Computed values

Calculations on TiNiPt2 (P4/mmm, tetragonal) with G0W0 from r²SCAN yield a G0W0 quasiparticle lifetime of electrons 2 eV above the Fermi level of 3.1 fs, a G0W0 electron inelastic mean free path at 2 eV of 1.6 nm, a G0W0 electron inelastic mean free path at 5 eV of 1.1 nm, a G0W0 hole lifetime at 2 eV of 6.6 fs and a G0W0 hole inelastic mean free path at 2 eV of 1.7 nm.
With G0W0 from r²SCAN, we obtain for Zr5Bi3S (P63/mcm, hexagonal) (start: r²SCAN) a G0W0 quasiparticle lifetime of electrons 2 eV above the Fermi level of 5.9 fs, a G0W0 electron inelastic mean free path at 2 eV of 1.3 nm, a G0W0 hole lifetime at 2 eV of 6.5 fs, a G0W0 hole inelastic mean free path at 2 eV of 1.3 nm and a G0W0 electron inelastic mean free path at 5 eV of 0.4 nm.